Calculated properties

- C at the coincidence interface of Mo(110) with Ti(0001), most stable site, one solute atom per 1.05 nm², matched at 15:14 surface cells, rotated by 0.4°, Ti strained by 1.4% and -0.6%: r2SCAN (remark: an idealized interface, with no sites tried inside the Ti; the partner has distorted) shortest C-Ti distance from the solute 2.05 Å, shortest C-Mo distance from the solute 2.10 Å, Voronoi volume of the C solute 9.6 Å3